DFT results

K₂Fe₂Br₇ (potassium iron bromide) [P-1]
functional: r2SCAN+U+rVV10 shifted to the HSE06 gap
zero-frequency electronic refractive index: 1.81
high-frequency dielectric constant: 3.28
real part of the complex refractive index at 589 nm: 1.90
birefringence Δn at long wavelengths: 0.015
optical birefringence at 589 nm: 0.036
direct optical absorption onset E_onset at 1 μm⁻¹: 2.74 eV

CsTlSb (cesium thallium antimonide) [P-1]
functional: r2SCAN+rVV10
Sb 5s-band center vs. EF (occupied states): -8.80 eV
antimony 5p occupation number per atom: 3.6
Sb 5p-band center vs. EF (occupied states): -2.11 eV